First-principles data

* monoclinic HgV₄O₁₀ in C2/m, #12, neutral missing oxygen atom (Va_O): r²SCAN total magnetic moment change ΔM upon vacancy formation 2 μ_B
* orthorhombic Ag₃CuCl₄ in Pmn2₁, #31: HSE06 computed band-gap energy 2.04 eV
* orthorhombic Sc₂GaP in Cmcm, #63: r²SCAN ΔEf -1.18 eV per atom
* monoclinic NiOsSb₆ in C2/m, #12: PBEsol bulk modulus 97 GPa